With LAK + Landauer transport, we obtain for the fcc Cu(111) / 3 atomic planes of N-terminated rock-salt TiN(111) / hcp Ru(0001) junction (listed from the bottom up, matched at 13:9:12 surface cells, strained by up to 2.5%, each crystal's close-packed rows turned from the last one's by 14° then 30°) (remark: the same calculation in r2SCAN missed its lab check on sharp joins of pure metals; an idealized interface) a specific resistance of 5.97 fΩ m², a mean electron reflection probability (incident from the lower Cu) of 86.6 %, a mean electron reflection probability (incident from the upper Ru) of 91.4 % and a Landauer conductance per area of 0.1491 ×10¹⁵ S/m². Calculations on the asymmetric 52.2° grain boundary (3 -4 0)/(2 -11 10) (Σ75) in CsCl-type NiAl with LAK + Landauer transport (remark: the same calculation in r2SCAN missed its lab check on pure metals' clean boundaries; may depend on the cell's size; a form of nearly equal energy has another resistance; may not be converged) yield a specific resistance of 0.775 fΩ m², a mean electron reflection probability (incident from the (3 -4 0) grain) of 44.1 %, a mean electron reflection probability (incident from the (2 -11 10) grain) of 44.7 % and a Landauer conductance per area of 0.5727 ×10¹⁵ S/m². With LAK + Landauer transport, we obtain for the asymmetric 41.0° grain boundary (1 -11 7)/(3 -3 1) (Σ57) in bcc Mo (remark: the same calculation in r2SCAN missed its lab check; a form of nearly equal energy has another resistance) a specific resistance of 1.05 fΩ m², a mean electron reflection probability (incident from the (1 -11 7) grain) of 54.9 %, a mean electron reflection probability (incident from the (3 -3 1) grain) of 54.4 % and a Landauer conductance per area of 0.5187 ×10¹⁵ S/m². With PBEsol + Landauer transport, we obtain for the Σ11 (77-1)/(-5-57)[1-10] asymmetric tilt grain boundary in fcc Cu (remark: the same calculation in r2SCAN missed its lab check; a lower structure may exist; may depend on the cell's size) a specific resistance of 0.185 fΩ m², a mean electron reflection probability (incident from the (77-1) grain) of 19.4 %, a mean electron reflection probability (incident from the (-5-57) grain) of 15.4 % and a Landauer conductance per area of 0.9439 ×10¹⁵ S/m².